DFT results

SG4 run on W3MoSe7Te [Pm, no. 6], substitutional sulfur impurity at the selenium site (site 5 of 7), 1 out of 28 (remark: doubtful: it includes the strain energy of another functional's geometry) finished: substitutional energy = -0.37 eV
DFT (LDA) run on bridgmanite (MgSiO3), substitutional lead impurity at the magnesium site, 1 out of 8 (remark: doubtful: it includes the strain energy of another functional's geometry) finished: substitutional energy = 6.74 eV
AM05 run on Hf4ZnGa [P4/mcc], Tl substituting for Ga, 1 in 4 (remark: doubtful: it includes the strain energy of another functional's geometry) finished: substitutional energy = 1.89 eV
DFT (r2SCAN) run on V5Mo3 [P4/mmm, no. 123], substitutional hafnium impurity at the molybdenum site (site 2 of 2), 1 out of 12 finished: substitutional energy = 1.15 eV
DFT (PBEsol) run on MoP2 [Cmc21], Au substituting for Mo, 1 in 12 finished: substitutional energy = 3.98 eV
SevenNet-0 (machine-learned potential) run on 6R-TaS2 [R3m], Fe substituting for Ta (site 1 of 2), 1 in 8 (remark: doubtful: it includes the strain energy of another functional's geometry) finished: substitutional energy = 1.68 eV
DFT (r2SCAN) run on Pt2Ni2GeSi [P4mm], Pd substituting for Ni, 1 in 8 finished: substitutional energy = 0.22 eV
BLYP+D3(BJ) run on In2Ga5P6As [P1, no. 1], substitutional tin impurity at the indium site (next to 2 As and 2 P), 1 out of 4 (remark: doubtful: it includes the strain energy of another functional's geometry) finished: substitutional energy = 1.07 eV
hybrid DFT (HSE06) run on SrMgPd2Ga [I-4m2, no. 119], substitutional aluminum impurity at the gallium site, 1 out of 5 finished: substitutional energy = -0.06 eV
hybrid DFT (HSE06) run on Ti2VMo5 [I4/mmm], Nb substituting for V, 1 in 4 finished: substitutional energy = -0.13 eV
r2SCAN+rVV10 run on wurtz-kesterite Li2ZnGeSe4, substitutional magnesium impurity at the lithium site (site 1 of 2), 1 out of 8 finished: substitutional energy = 0.81 eV
OFR2 run on beta-MoGe2 [I4/mmm], Zn substituting for Ge, 1 in 18 (remark: doubtful: it includes the strain energy of another functional's geometry) finished: substitutional energy = 0.39 eV